| Crystal | Space group | Case | Method | Remark | Result |
|---|---|---|---|---|---|
| C1 Ge3 Si2 | No. 8 | under 6 GPa pressure | GGA-PBEsol | - | density of states N(E) averaged over approximately EF ± 0.2 eV 0.107 states/eV per atom |
| Ag4Au5Mn | P2/m | - | HSE | not the ground state | density of states N(E) averaged over approximately EF ± 0.2 eV 0.269 states/eV per atom; spin polarization near the Fermi level -9.59 %; largest on-site spin moment 4.556 μ_B |
| In1 Nb3 Ru4 | No. 166 | biaxial ε∥ = +0.75%, (0001) plane | rMS-RPBEl | - | density of states N(E) averaged over approximately EF ± 0.2 eV 1.063 states/eV per atom |
| Cr1 Ta7 | No. 47 | - | r²SCAN | - | density of states N(E) averaged over approximately EF ± 0.2 eV 1.042 states/eV per atom |
| Ag3 Co6 Ru1 | No. 156 | +1.2% [1-100] uniaxial strain | GGA-PBEsol | - | density of states N(E) averaged over approximately EF ± 0.2 eV 0.785 states/eV per atom; spin polarization near the Fermi level -34.79 %; largest on-site spin moment 1.765 μ_B; E_strain 1.365 meV atom⁻¹; uniaxial stress σ (positive in tension) 2.822 GPa |
| Co1 W5 | No. 65 | -0.75% [100] uniaxial strain | BEEF-vdW | - | density of states N(E) averaged over approximately EF ± 0.2 eV 0.813 states/eV per atom; spin polarization near the Fermi level -29.43 %; largest on-site spin moment 1.328 μ_B |
| Cd1 Ga3 | No. 65 | +1% [010] uniaxial strain | r²SCAN | - | density of states N(E) averaged over approximately EF ± 0.2 eV 0.343 states/eV per atom; uniaxial stress σ (positive in tension) 0.485 GPa |
| Fe7 Ir1 | No. 139 | - | r²SCAN | - | density of states N(E) averaged over approximately EF ± 0.2 eV 0.592 states/eV per atom; spin polarization near the Fermi level -26.07 %; largest on-site spin moment 2.832 μ_B |
| Nb1 Sn1 V2 | No. 40 | - | GGA-PBEsol | - | density of states N(E) averaged over approximately EF ± 0.2 eV 1.322 states/eV per atom |
| CoRuAgCu | Pmm2 | - | r2SCAN+rVV10 | - | density of states N(E) averaged over approximately EF ± 0.2 eV 0.659 states/eV per atom; mean carrier speed at the Fermi energy 4.250 10⁵ m/s; spin polarization near the Fermi level -17.48 %; largest on-site spin moment 2.006 μ_B |
| Ge1 La1 Pd2 Sb1 | No. 129 | - | GGA-PBEsol | - | density of states N(E) averaged over approximately EF ± 0.2 eV 0.413 states/eV per atom |
| Cu3 La2 Sn4 Zn1 | No. 115 | biaxial ε∥ = -0.75%, (001) plane | GGA-PBEsol | - | density of states N(E) averaged over approximately EF ± 0.2 eV 0.323 states/eV per atom; E_strain 0.985 meV atom⁻¹; average of the two in-plane principal stresses (tension taken as positive) -0.847 GPa |
| TaNb2Cr2N5 | Imm2 | - | HSE | - | density of states N(E) averaged over approximately EF ± 0.2 eV 0.296 states/eV per atom; spin polarization near the Fermi level -9.94 %; largest on-site spin moment 2.586 μ_B |
| Ir5 Mn1 Nb2 | No. 38 | - | GGA-PBEsol | - | density of states N(E) averaged over approximately EF ± 0.2 eV 0.617 states/eV per atom; spin polarization near the Fermi level -26.32 %; largest on-site spin moment 2.153 μ_B |
| Bi1 Ti2 | No. 139 | - | TM | - | density of states N(E) averaged over approximately EF ± 0.2 eV 1.173 states/eV per atom |
| Fe4 Ni2 Pd1 Pt1 | No. 65 | under 10 GPa pressure | PBEsol+SOC | - | density of states N(E) averaged over approximately EF ± 0.2 eV 0.615 states/eV per atom; largest on-site spin moment 2.627 μ_B; largest magnitude of the atomic orbital moment μL 0.048 μ_B |
| Ag2 Nb5 | No. 139 | biaxial ε∥ = +1.2%, (110) plane | GGA-PBEsol | - | density of states N(E) averaged over approximately EF ± 0.2 eV 0.879 states/eV per atom; E_strain 3.021 meV atom⁻¹; average of the two in-plane principal stresses (tension taken as positive) 2.595 GPa |
| Ni5Al3 | Cmmm | - | vdW-DF-C09 | - | density of states N(E) averaged over approximately EF ± 0.2 eV 0.476 states/eV per atom |
| Co2 Ga1 Zr1 | No. 225 | in the ZrPd2Ga lattice | PBEsol+SOC | - | density of states N(E) averaged over approximately EF ± 0.2 eV 0.515 states/eV per atom; largest on-site spin moment 0.690 μ_B; largest magnitude of the atomic orbital moment μL 0.030 μ_B |
| Co1 Pt3 | No. 139 | - | LDA | - | density of states N(E) averaged over approximately EF ± 0.2 eV 1.296 states/eV per atom; mean carrier speed at the Fermi energy 3.241 10⁵ m/s; spin polarization near the Fermi level -16.80 %; VRH shear modulus G 107.7 GPa; Young's modulus (Voigt–Reuss–Hill average) 287.1 GPa; elastic stiffness c11 384.2 GPa |
| SmCoSi | P4/nmm | at 3 GPa | r²SCAN | - | density of states N(E) averaged over approximately EF ± 0.2 eV 1.564 states/eV per atom; spin polarization near the Fermi level 66.95 %; largest on-site spin moment 5.442 μ_B |
| Ca1 Cu2 Sn2 Y1 | No. 164 | - | HSE | - | density of states N(E) averaged over approximately EF ± 0.2 eV 0.381 states/eV per atom |
| Cu4 Hf1 Sc5 | No. 123 | - | vdW-DF-cx | - | density of states N(E) averaged over approximately EF ± 0.2 eV 0.832 states/eV per atom |
| Ni1 W4 | No. 87 | (001) in-plane biaxial strain of -3%, no out-of-plane cell relaxation | r²SCAN | - | density of states N(E) averaged over approximately EF ± 0.2 eV 0.707 states/eV per atom; E_strain 57.27 meV atom⁻¹; average of the two in-plane principal stresses (tension taken as positive) -21.62 GPa |
| CdO | Fm-3m | -0.8% biaxial strain in the (001) plane | GGA-PBEsol | - | density of states N(E) averaged over approximately EF ± 0.2 eV 0.190 states/eV per atom; mean carrier speed at the Fermi energy 2.321 10⁵ m/s; E_strain 1.189 meV atom⁻¹; average of the two in-plane principal stresses (tension taken as positive) -1.762 GPa |
| Nb1 W3 | No. 63 | - | GGA-PBEsol | doubtful | density of states N(E) averaged over approximately EF ± 0.2 eV 0.354 states/eV per atom |
| C2 Ti5 W1 | No. 6 | - | GGA-PBEsol | - | density of states N(E) averaged over approximately EF ± 0.2 eV 0.769 states/eV per atom |
| Al1 Cu2 Y2 | No. 65 | - | GGA-PBEsol | - | density of states N(E) averaged over approximately EF ± 0.2 eV 0.744 states/eV per atom |
| ordered Sr0.2Ca0.8Ag | No. 123 | biaxial ε∥ = +0.5%, (001) plane | mTASK | - | density of states N(E) averaged over approximately EF ± 0.2 eV 0.617 states/eV per atom |
| Co1 Pt1 Ti6 | No. 139 | (001) in-plane biaxial strain of +2%, no out-of-plane cell relaxation | HSE | doubtful: the average over energy may be far from the value at the Fermi level itself, and can even change the other way | density of states N(E) averaged over approximately EF ± 0.2 eV 0.868 states/eV per atom |
| Sr2VGeO6 | Fm-3m | +2.25% shear strain between [001] and [110] | GGA-PBEsol | - | density of states N(E) averaged over approximately EF ± 0.2 eV 0.424 states/eV per atom; spin polarization near the Fermi level 100 %; largest on-site spin moment 0.966 μ_B; E_strain 2.228 meV atom⁻¹; shear stress 2.849 GPa |
| Ni1 Ru2 Ti1 | No. 119 | - | GGA-PBEsol | - | density of states N(E) averaged over approximately EF ± 0.2 eV 0.983 states/eV per atom; mean carrier speed at the Fermi energy 3.269 10⁵ m/s |